Calculated properties

IrCo2 (P-3m1), uniaxial [0001] strain of +1.2% by DFT (PBEsol) (remark: not the ground state) → mean transverse strain ε_trans -0.213 %
rhombohedral lanthanum aluminium oxide (R-3c), uniaxial [0001] strain of +2% by DFT (PBEsol) → mean transverse strain ε_trans -0.381 %
LaCrGe3 (P63/mmc), uniaxial [11-20] strain of +3% by DFT (PBE) → mean transverse strain ε_trans -0.620 %
NbMoTe4 (P-6m2), uniaxial [11-20] strain of -3% by rVV10 → mean transverse strain ε_trans 1.228 %
MnFe3PdNi3 (P4mm), -1% uniaxial strain along [110] by DFT (PBE) → mean transverse strain ε_trans 0.376 %
TaWS2Se2 (P3m1), -1.2% uniaxial strain along [1-100] by PBE+D3(BJ) → mean transverse strain ε_trans 0.233 %
Sn4S5Se3 (R3m), uniaxial [1-100] strain of -1.5% by DFT (r2SCAN) → mean transverse strain ε_trans 0.351 %
Li2TaNbO6 (R3), uniaxial [0001] strain of +2% by DFT (PBEsol) → mean transverse strain ε_trans -0.549 %
rhombohedral barium metatitanate, uniaxial [0001] strain of -1.5% by DFT (PBE) → mean transverse strain ε_trans 0.141 %
hexagonal boron nitride, uniaxial [11-20] strain of -1.2% by rev-vdW-DF2 → mean transverse strain ε_trans 0.087 %
SnSi4Ge5 (I-4), uniaxial [001] strain of +1.6% by DFT (r2SCAN) → mean transverse strain ε_trans -0.412 %
Co3Cu2 (P-3m1), uniaxial [0001] strain of +1.2% by DFT (PBEsol) → mean transverse strain ε_trans -0.261 %
SnSi9 (I-4m2), -0.5% uniaxial strain along [001] by DFT (PBEsol) → mean transverse strain ε_trans 0.146 %
Cd3SeTe2 (P3m1), -3.6% uniaxial strain along [0001] by DFT-LDA → mean transverse strain ε_trans 1.135 %
MgSnSeTe (P4/mmm), uniaxial [110] strain of -0.75% by DFT (PBE) → mean transverse strain ε_trans 0.119 %
NbFeCo3Cu3 (P-4m2), uniaxial [001] strain of -2.4% by DFT (PBEsol) → mean transverse strain ε_trans 0.944 %